Calculated properties

* the gas-phase dissociative ionization e⁻ + Zn(dmae) → Zn + dmae⁺ (rearranged) + 2 e⁻, dmae: 2-dimethylaminoethoxo: PBE0-D3(BJ)//ωB97X-D3(BJ) (remark: not checked against measurements) thermodynamic threshold energy at 0 K 6.59 eV
* amorphous multicomponent oxide with In, Ga and Zn cations in a mole ratio of 10:1:1, O atom (bonded to 3 In and 1 Ga; 3.88 Å from the defect) at an O vacancy holding two H (charge 0; as two H on metals; the missing O was bonded to 4 In; nearest metals In at 2.1 Å, In at 2.2 Å, In at 2.3 Å, In at 2.3 Å and In at 3.4 Å): r²SCAN (remark: not checked against measurements; a learned potential made the glass; with the core hole its sign may differ) initial-state oxygen 1s core-electron binding energy minus its mean value in the film without defects 0.42 eV, O 1s BE shift (initial state only, same atom, defective minus pristine) -0.08 eV
* AlN(0001) with a mixed 3:1 NH2:NH3 termination, one group on every top Al atom, reaction N-H* + Ru(EtCp)2 → N-Ru(EtCp)* + EtCpH (Ru(EtCp)2 = bis(ethylcyclopentadienyl)ruthenium), 1.00 nm² cell, gas at 10 Pa: transition-state theory on optB88-vdW//r²SCAN+rVV10 (remark: r2SCAN+rVV10 missed its lab check on sticking probabilities; a lower path may exist; crowded by its periodic images; the polar slab has an unscreened field) Ea(from adsorbed state, 250 °C) in the Arrhenius rate law 3.25 eV, log10 of the rate constant from the adsorbed state in s⁻¹ at 250 °C -18.4
* ZrN (Fm-3m, No. 225), randomly distributed N vacancies, 5.8 per 100 lattice sites, or 12% of the N sites: PBEsol ρ 7.27 g/cm³, volumetric strain with respect to the ideal crystal with an equal number of sites (error bar of at least 0.5 percentage points) 0.2 %
* EI fragmentation RuF3(NH2) + e⁻ → [NH2]⁺ + RuF3 + 2e⁻ (gas phase): r²SCAN-D4//ωB97X-D3(BJ) (remark: not checked against measurements; a ground state's spin is unsure) thermodynamic threshold energy at 0 K 13.83 eV
* amorphous multicomponent oxide with In, Ga and Zn cations in a mole ratio of 1:1:2, O atom (neighbours Zn at 1.95 Å (which has 5 O), Zn at 1.98 Å (4 O), In at 2.13 Å (4 O), Zn at 2.13 Å (4 O); 3.34 Å from the defect) at an O vacancy (charge +1; the missing O was bonded to 2 In and 2 Zn; nearest metals Zn at 1.9 Å, In at 2.0 Å, In at 2.5 Å, Zn at 3.0 Å and Ga at 3.4 Å): r²SCAN (remark: not checked against measurements; a learned potential made the glass; this form is never the stable one in HSE06) ¹⁷O a_iso -47.3 MHz, smallest-magnitude principal value of the ¹⁷O hyperfine tensor -34.5 MHz, intermediate-magnitude ¹⁷O A-tensor principal component -34.6 MHz, ¹⁷O HFC tensor principal value of greatest magnitude -72.6 MHz
* Ir (Fm-3m, No. 225), freestanding 0.67-nm-thick (111)-oriented thin film, 3 atomic layers, with 7.8 O atoms/nm² adsorbed in an ordered layer on the top face, 300 K, current along [10-1]: r²SCAN (remark: not checked against measurements; magnetic here, unlike the bulk, perhaps spuriously; functionals differ widely on its moments) ballistic conductance per width G/W at -0.2 eV relative to the Fermi level 12.8 G₀/nm, ballistic conductance per width G/W at -0.1 eV relative to the Fermi level 13.1 G₀/nm, ballistic conductance per width G/W at +0.1 eV relative to the Fermi level 12.2 G₀/nm, ballistic conductance per width G/W at +0.2 eV relative to the Fermi level 12.2 G₀/nm
* Ta_Mo in Mo3Si(110) (Si-terminated, site depth 0.6 Å): rev-vdW-DF2 (remark: this method missed its lab check on pure metals) substitutional energy of Ta at the Mo site (μ_Ta and μ_Mo from the pure solids) -0.46 eV, segregation energy ΔE_seg referenced to a like site 4.1 Å beneath the surface (negative values favour this site) -0.29 eV
* aqueous Si(OSiH3)(OH)2-OSiH3 + H2SO4 reaction (Si–O cleavage, SiO2 cluster model), 3 further explicit waters, etchant at 1 mol/L, its parts already together, an alternative to the lowest path found, associative path: ωB97M-V/SMD//B3LYP-D4 (remark: this method missed its lab check) Gibbs free energy barrier at 25 °C (largest rise from the reactants or any preceding minimum) 88.5 kJ mol⁻¹
* bare Si(100), with buckled dimers (p(2×2)), Si atom (bonded to 2 H and 2 N, and to Si of the surface) of intact adsorbed SiH2(NMe2)2, coverage 0.85 per nm²: HSE06 ΔSCF on r²SCAN+rVV10 geometries (remark: not checked against measurements; partly dissociated, with a bond stretched by over 18%) core-level Si 2p3/2 binding-energy shift (relative to Si bonded to 2 H and 2 N in gaseous SiH2(NMe2)2) -0.70 eV
* reaction MoCp2* → Mo(Cp)* + (Cp)* on Mo/N-terminated β-Mo2N(001): RPBE//rev-vdW-DF2 (remark: this method puts whole depositions too far uphill) surface reaction energy ΔE, each adsorbate in its own cell -0.25 eV
* an N vacancy near the interface of SiO2 on Si3N4, 4.6 Å into the amorphous Si3N4 from interface 1, at a site bonded to 3 Si: HISS (remark: one site in one model; the same calculation in HSE06 missed its lab check) disproportionation energy U_eff for 2 D^q → D^(q+1) + D^(q−1), q = -1 0.85 eV
* single layer of NbOI2-type NbOBr2, uniform polarization reversal at fixed lattice, at the transition state: r²SCAN+rVV10 (remark: not checked against measurements) shortest Nb–O bond length for 6-coordinate Nb 1.83 Å, longest Nb-O distance for 6-coordinate Nb 2.04 Å, shortest Nb–Br bond length for 6-coordinate Nb 2.58 Å, longest Nb-Br distance for 6-coordinate Nb 2.68 Å
* clean distorted cubic TaN(100) surface with an adsorbed Rh_6 cluster, lowest form found, unreacted with the surface: PBEsol (remark: the same calculation in r2SCAN+rVV10 missed its lab check; a larger cell may hold a lower, longer shape; rests on an intact structure that is metastable against reacting with the surface; a soft, vacancy-free slab, unlike the real crystal) dissociation energy for loss of one atom as an isolated adatom 0.79 eV
* cyclo[C(CH2CH3)(O)CCHCHCHCH](ads) on Mo(321): rev-vdW-DF2 q_Bader(ads) -1.83 e, work function change upon adsorption at one adsorbate per 1.11 nm² -0.66 eV, highest harmonic wavenumber of the adsorbate 3096 cm-1
* gas-phase dissociation TeH(NEtMe)⁻ (in loosely held pieces) → TeH + NEtMe⁻: ωB97M-V//ωB97X-D3(BJ) (remark: not checked against measurements) dissociation energy D_0 1.73 eV